Na2Zn3O2Se2 [C2/c] | DFT-r2SCAN | formation energy per atom -1.26 eV per atom
Lu2MoO6 [C2/c] | DFT-r2SCAN | formation energy per atom -3.16 eV per atom